## HfZrCl8 in P2
r2SCAN+D3(BJ) results
energy relative to the composition-weighted average of ZrCl4 and HfCl4 in their P2/c forms: -0.111 meV/atom